First-principles data

1. lanthanum zinc silicide (LaZnSi) (P-6m2, hexagonal): r²SCAN density of electronic states g(E) within roughly 0.2 eV on either side of the Fermi level 0.676 states/eV per atom, Fermi velocity averaged over the Fermi surface 3.395 10⁵ m/s
2. Ti3S2Se4 (P3m1, trigonal), (0001)-plane biaxial strain: -0.5%: rVV10 density of electronic states g(E) within roughly 0.2 eV on either side of the Fermi level 0.298 states/eV per atom, energy relative to the unstrained structure 0.436 meV per atom, ⟨σ∥⟩ (tension positive) -0.665 GPa